{"compound": "amorphous InGaZnO4", "system": "O atom (bonded to 3 In and 1 Zn; 3.62 Å from the defect) at an O vacancy (charge 0; the missing O was bonded to 1 In and 3 Zn; nearest metals In at 1.5 Å, Zn at 2.0 Å, Zn at 2.1 Å, Zn at 2.2 Å and Ga at 3.9 Å)", "method": "DFT-r2SCAN", "remark": "not checked against measurements; a learned potential made the glass; with the core hole its sign may differ", "O 1s binding energy shift without final-state effects, relative to the O average in the defect-free film [eV]": 0.10, "ΔEB(O 1s, initial state) with respect to the same site in the defect-free cell [eV]": 0.02}
{"compound": "amorphous InGaZnO_x (In/Ga/Zn molar ratio 4/2/3)", "system": "O atom (bonded to 2 In and 1 Ga; 2.80 Å from the defect) at interstitial H (charge +1; as a hydroxyl; nearest metals Zn at 2.4 Å, Zn at 2.5 Å, Zn at 2.6 Å, In at 2.8 Å and In at 3.6 Å)", "method": "DFT-r2SCAN", "remark": "such values missed their lab check; a learned potential made the glass; includes a lasting rearrangement of the glass", "¹⁷O C_Q [MHz]": 5.60, "asymmetry ηQ of the quadrupole coupling tensor": 0.62}
{"compound": "cubic TiC", "space_group": "Fm-3m", "system": "Au diffusion via vacancies, replacing carbon, with a carbon-site vacancy as its partner", "method": "RPBE on r²SCAN geometries", "remark": "the same calculation in r2SCAN missed its lab check", "extrinsic diffusion activation energy (fixed vacancy concentration) [eV]": 2.76}
{"compound": "monoclinic ZrO2", "system": "N-vacancy pair (N_O–V_O), charge 0, spin 1/2, on the O site with 4 Zr at a mean 2.21 Å and the O site with 3 Zr at a mean 2.09 Å, about C1 symmetry, nucleus: Zr with 7 O at 2.06 to 2.28 Å, 3.39 Å from the atom with the most spin", "method": "DD-PBE0 on HSE06 geometries", "remark": "hardly checked against measurements for such a metal; much of the isotropic part may be the PAW potential's error; the isotropic part is numerically unsure by about 3 MHz; the orbital term is left out, and may be large; the isotropic part lacks core polarization", "⁹¹Zr isotropic hyperfine coupling constant [MHz]": -8.72}
{"compound": "a-Al2O3 slab with 7.2 surface OH per nm²", "system": "reaction [C5H9O2]* + Mo(CO)6 → [C5H9O2]Mo(CO)5* + CO at a full inhibitor layer of pivalic acid (bound by tBuCOOH + OH* → C5H9O2* + H2O; 3.6 per nm²), less one molecule per cell,, 1.11 nm² surface unit cell", "method": "ωB97M-V//r²SCAN+rVV10", "remark": "not checked against measurements; one patch of a glass that a learned potential made; the slab has a lower form", "transition-state energy relative to the separated reactants [eV]": 0.92, "activation energy Ea referenced to the adsorbed state [eV]": 1.49, "E(adsorbed products) − E(separated reactants) [eV]": 0.47, "E(separated products) − E(separated reactants) [eV]": 0.82}
{"compound": "free-standing HfO2 slab (parent phase: monoclinic P21/c, orientation: (100), cation layers: 6)", "system": "2 H2O adsorbed on each surface per 27 Å² cell", "method": "one-shot HSE06 on r²SCAN+rVV10 orbitals and geometries", "remark": "not checked against measurements", "ΔE vs. bulk m-phase (P21/c) and free H2O at 0 K [meV per cation]": -1.1}
{"compound": "bare AlN(10-10) surface", "system": "C atom (in C2H3O2; bonded to 2 O and C) of reacted acetic acid (split into C2H3O2 (on Al) and H (on N)), surface coverage 1.08 nm⁻²", "method": "PBEsol ΔSCF on r²SCAN+rVV10 geometries", "remark": "not checked against measurements; other products may be lower; less sure, as electrons probably drifted into a level that the hole pulls down", "C 1s core-electron binding energy shift (ΔCEBE) relative to C bound to 2 O and C in an isolated AcOH molecule [eV]": -1.38}
{"compound": "gaseous GeH2Cl2⁺", "system": "doublet, cation of: dichlorogermane", "method": "ωB97X-D3(BJ)", "Hirshfeld atomic charge of Ge [e]": 0.57, "Hirshfeld partial charge on each hydrogen atom [e]": 0.04, "Hirshfeld partial charge on each chlorine atom [e]": 0.17, "Ge Hirshfeld spin population": 0.01, "Hirshfeld atomic spin population of each H": 0.00, "Hirshfeld atomic spin population of each Cl": 0.50}
{"compound": "monoclinic ZrHfO4", "space_group": "Pc", "system": "O-O pair (O_i–O_i), ordered phase of the alloy, minimum-energy defect configuration at each q", "method": "DFT-HSE06", "remark": "not checked against measurements", "relaxation volume ΔV_rel of the +2 charge state, Fermi energy at the valence band edge [Å^3]": 17.9, "relaxation volume of the defect with charge +2, electron chemical potential at the CBM [Å^3]": 21.4, "strain derivative of the defect formation energy, dE_f/dε, for biaxial tension in the (001) plane, q = +2, EF at the VBM [meV/%]": -278, "slope of defect formation energy vs. tensile strain, uniaxial stress along [100], charge +2, Fermi level at the valence band edge [meV/%]": -131}
{"compound": "clean (0001) facet of Ru", "system": "reaction Hf(NMe2)4 → Hf(NMe2)3* + NMe2* (Hf(NMe2)4 = tetrakis(dimethylamido)hafnium) at a full inhibitor layer of methanesulfonic acid (bound by MeSO3H → CH3SO3* + ½ H2; 5.7 per nm²), 1.57 nm² slab cell, gas phase at 10 Pa", "method": "transition-state theory on rev-vdW-DF2//r²SCAN+rVV10", "remark": "not checked against measurements; a structure isn't fully relaxed; an inhibitor lifts off the surface, over an unknown barrier; from a constrained structure, not a true saddle; includes a rearrangement of the surface; the inhibitors move aside, over an unknown barrier; with estimated vibrations", "log k (base 10, k in s⁻¹) for the surface reaction from the adsorbed state at 250 °C": -28.0}
{"compound": "wurtzite ZnO", "space_group": "P63mc", "system": "Cu on Zn's site next to a vacancy of Zn, charge 0, spin 3/2, about C1 symmetry, nucleus: Cu with 4 O at 1.82 to 1.94 Å, part of the defect and with the most spin", "method": "DFT-HSE06", "remark": "transition-metal guests' couplings missed their lab check; sensitive to the k-mesh; much of the isotropic part may be the PAW potential's error; rough, as it's sensitive to the k-mesh; the orbital term is left out, and may be large", "⁶³Cu isotropic hyperfine constant [MHz]": -166}
{"compound": "4H-SiC", "system": "Be incorporated on the C sublattice (Be_C), quasi-cubic (k) C site, total magnetic moment 2 μB for q = +2 and 3 μB for q = +1, metastable configuration for q = +2", "method": "DFT-r2SCAN", "remark": "it has rearranged away from the named sites; one charge is never the lowest (negative U); one vibration describes it poorly; the carrier changes its orbital on the way; such barriers missed their lab check, and real ones can be far lower", "classical hole-capture energy barrier from the crossing of the configuration-coordinate curves, initial charge +1 [eV]": 0.28, "hole capture barrier from Marcus theory (initial charge state +1) [eV]": 0.08}
{"compound": "a Ge dangling bond (backed by three Ge) with added F near the interface of SiO2 on Ge(001)", "system": "0.7 Å into the Ge from interface 1", "method": "HISS", "remark": "one site in one model; shallow levels aren't counted; a lower structure may be missing", "q for all EF within the Ge band gap [e]": 0.00}
{"compound": "extra H atom at an interstitial site near the amorphous HfO2/amorphous InGa3Zn2O8 interface", "system": "z = 3.4 Å into a-HfO2 (z = 0 at interface 2), nearest bonded atoms 1 O at q = +1 and 2 Hf at q = -1", "method": "DFT-HSE06", "remark": "one site in one model; this method missed its lab check", "effective correlation energy U for defect charge q = 0 [eV]": -3.24}
{"compound": "vacancy-compensated, anion-doped Pca2₁ HfO2 with N on 3.12% of anion sites and 1.56% of O sites empty", "system": "single-domain (111)-oriented film, 0% biaxial strain, Hf32O61N2 supercell, axis 1 along the long axis, axis 3 along the polarization referenced to fluorite", "method": "DFT-r2SCAN", "remark": "not checked against measurements", "elastic stiffness coefficient c44 (Voigt notation) [GPa]": 92, "elastic stiffness coefficient c55 (Voigt notation) [GPa]": 88, "elastic stiffness coefficient c66 (Voigt notation) [GPa]": 126}
{"compound": "HfO2:Sn (Pca2₁, Sn on 12.5% of cation sites)", "system": "0 GPa, Hf28Sn4O64 quasirandom supercell, single configuration", "method": "DFT-HSE06", "remark": "not checked against measurements", "cell length a [angstrom]": 5.279, "lattice constant b [angstrom]": 5.024, "c-axis length [angstrom]": 5.071}
{"compound": "CBrI⁻ formation by electron attachment to gas-phase CBr2I with loss of a neutral bromine atom", "method": "r²SCAN-D4//ωB97X-D3(BJ)", "remark": "not checked against measurements", "0 K thermochemical threshold energy [eV]": 0.29}
{"compound": "gaseous SnF2Cl", "system": "name: chlorodifluorotin", "method": "ωB97X-D3(BJ)", "Hirshfeld atomic charge of Sn [e]": 0.70, "Hirshfeld partial charge on each fluorine atom [e]": -0.28, "Hirshfeld atomic charge of Cl [e]": -0.14, "Sn Hirshfeld spin population": 0.63, "Hirshfeld atomic spin population of each F": 0.10, "Cl Hirshfeld spin population": 0.17}
{"compound": "reaction Ir(cod)(Cp)* + H* → Ir(cod)* + CpH* on Ir(211)", "system": "cod: 1,5-cyclooctadiene", "method": "rev-vdW-DF2", "remark": "this method missed its lab check; the path may rise further; only an estimate, as no saddle converged", "activation energy Ea (reference: reactants adsorbed separately) [eV]": 1.10}
{"compound": "(101) surface of α-cristobalite SiO2 with a single-silanol density of 4.9 nm⁻²", "system": "etch step (*O)3Zr(OH) + HF(g) + H2O(g) → (*O)3ZrF + H2O(g) + H2O(g) (HF replacing OH, with H2O as the proton's relay; Zr in place of the reacting Si atom), 1.63 nm² supercell", "method": "rev-vdW-DF2//r²SCAN+rVV10", "remark": "not checked against measurements", "net energy change from isolated reactants to isolated products [eV]": -0.50, "ΔE (separated reactants → adsorbed products) [eV]": -1.56, "combined desorption energy of the two volatile products [eV]": 1.06}
{"compound": "regular Si-O bond near the interface of orthorhombic Hf0.5Zr0.5O2(100) on amorphous SiO2", "system": "0.6 Å into the amorphous SiO2 from interface 1, total charge 0, reaction: Si-O + H2 → Si-H + H-O", "method": "DFT-r2SCAN", "remark": "one path at one site in one model; may include a change elsewhere in the stack; only H's modes are counted; not checked against measurements", "vibrational zero-point term in the forward activation barrier for ¹H [eV]": 0.133, "ZPE correction to the forward barrier (D) [eV]": 0.094, "ZPE correction to the reverse activation energy (H) [eV]": -0.086, "ZPE correction to the reverse activation energy (D) [eV]": -0.060, "reaction-energy shift from zero-point motion for ¹H [eV]": 0.219, "difference in zero-point energy between products and reactants, with deuterium [eV]": 0.155}
{"compound": "gaseous NClBr", "system": "name: bromochloronitrogen", "method": "ωB97M-V without VV10//ωB97X-D3(BJ)", "dipole moment [D]": 0.85}
{"compound": "aqueous cleavage of the Si-O bond of Si(OH)3-OAl(OH)3⁻ (a cluster model of a silicate of Al) by HF with H3O⁺", "system": "with 3 extra water molecules treated explicitly, 1 mol L⁻¹ preassembled etchant, via an associative pathway", "method": "ωB97M-V/C-PCM//B3LYP-D4", "remark": "this method missed its lab check; in ωB97M-V/SMD it lies below a neighboring minimum, so is no barrier from that side; includes the metal's uptake of water; the metal may hold too few waters; forms with a further bridge, which can be much lower, were left out", "Gibbs free energy of TS2 (2 H transfers) relative to the separated reactants at 25 °C [kJ mol⁻¹]": -19.6, "ΔG(isolated reactants → H-transfer TS4) at 25 °C [kJ mol⁻¹]": -27.0}
{"compound": "L10 GaTi", "space_group": "P4/mmm", "system": "no grain boundaries, completely diffuse surface scattering, orientation average", "method": "RPBE + a Boltzmann size-effect model", "remark": "not checked against measurements; its bulk resistivity comes from a calculation that missed its lab check", "square-wire resistivity at 295 K and 5 nm linewidth [μΩ-cm]": 40.5, "square-wire resistivity at 295 K and 10 nm linewidth [μΩ-cm]": 29.5, "square-wire resistivity at 295 K and 20 nm linewidth [μΩ-cm]": 24.0, "square-wire resistivity at 295 K and 50 nm linewidth [μΩ-cm]": 20.9}
{"compound": "Te_S in free-standing monolayer 2H-WS2", "method": "dielectric-dependent range-separated hybrid r²SCAN", "most stable charge state for EF at midgap [e]": 0.00, "only thermodynamically stable charge state [e]": 0.00}
{"compound": "gas-phase dissociation AlMeBr⁻ → AlBr⁻ + CH3", "method": "ωB97M-V//ωB97X-D3(BJ)", "remark": "not checked against measurements", "energy change on dissociation at 0 K [eV]": 2.91}
{"compound": "clean Si(001)-(2×1) with rebonded SB steps", "system": "reaction SiH3CH3(g) → SiH2CH3* + H* (dissociative adsorption) at the two atoms of the upper terrace's last dimer (bare Si and bare Si), surface cell area 4.73 nm²", "method": "HSE06-D3(BJ)//r²SCAN+rVV10", "remark": "r2SCAN+rVV10 missed its lab check on barriers; a structure isn't fully relaxed; the steps were kept buckled, though a level form with spins is lower in some methods", "Ea (relative to the adsorbed state) [eV]": 0.21, "overall reaction barrier, maximum energy rise from any state to a subsequent state [eV]": 0.21}
{"compound": "amorphous InGaZnO_x (In/Ga/Zn molar ratio 2/1/2)", "system": "O atom (of a hydroxyl; neighbours Zn at 1.94 Å (which has 4 O), Zn at 2.03 Å (4 O), In at 2.43 Å (6 O); H at 0.973 Å; 0.97 Å from the defect) at interstitial H (charge -1; as a hydroxyl; nearest metals Zn at 2.3 Å, In at 2.5 Å, Zn at 2.5 Å, In at 2.6 Å and Ga at 2.7 Å)", "method": "HSE06 ΔSCF on r²SCAN geometries", "remark": "a learned potential made the glass; it may ionize in a larger cell; metals trap two of the electrons, and in HSE06 such forms are almost never as stable as charge +1; includes a lasting rearrangement of the glass; without the cell's charged background, about 0.2 eV higher per unit of positive charge", "O 1s core-level binding energy shift relative to the O average in the defect-free film [eV]": 0.92}
{"compound": "Be:HfO2 in the non-polar Pbcn phase, with Be on 3.12% of cation sites and compensating V_O on 1.56% of O sites", "system": "0 GPa, Hf31BeO63 quasirandom supercell, single configuration", "method": "r²SCAN+rVV10", "ECN(Be)": 3.0, "d_mean(Be), bond length [angstrom]": 1.571, "ECN(Hf)": 5.8, "d_mean(Hf), bond length [angstrom]": 2.077, "ECN(O)": 2.8, "d_mean(O), bond length [angstrom]": 2.054}
{"compound": "5L-MoS2 in the AbA/BaB/AcA/CbC/BcB stacking configuration", "system": "site letters run upward through the stack, cations lowercase and anions uppercase", "method": "r²SCAN+rVV10", "separation of the closest atomic planes of layers 1 and 2 (numbered bottom to top) [angstrom]": 3.118, "separation of the closest atomic planes of layers 2 and 3 (numbered bottom to top) [angstrom]": 3.090, "separation of the closest atomic planes of layers 3 and 4 (numbered bottom to top) [angstrom]": 3.090, "separation of the closest atomic planes of layers 4 and 5 (numbered bottom to top) [angstrom]": 3.116}
{"compound": "Al(CH3CH(CH2)CH3)Br2(ads) on Al3Ti(110) with outermost Al layer", "method": "r²SCAN+rVV10//rev-vdW-DF2", "remark": "the same calculation in rev-vdW-DF2 missed its lab check on binding energies", "harmonic Gibbs free energy of adsorption at 10 Pa and 200 °C [eV]": -0.67, "harmonic Gibbs free energy of adsorption at 10 Pa and 300 °C [eV]": -0.38, "harmonic Gibbs free energy of adsorption at 10 Pa and 400 °C [eV]": -0.10}
{"compound": "clean (110) facet of Mo", "system": "reaction CH3S* → CH3* + S* at a full inhibitor layer of methanethiol (bound by MeSH → CH3S* + ½ H2; 7.8 per nm²), 1.54 nm² surface unit cell", "method": "transition-state theory on optB88-vdW//r²SCAN+rVV10", "remark": "r2SCAN+rVV10 missed its lab check on layers' densities and losses", "Arrhenius activation energy in the forward direction at 250 °C [eV]": 0.63, "log10[k₊ (s⁻¹)] for the forward reaction at 250 °C": 7.0, "base-10 logarithm of the per-site forward rate in s⁻¹ at 250 °C, assuming no reverse reaction": 7.0}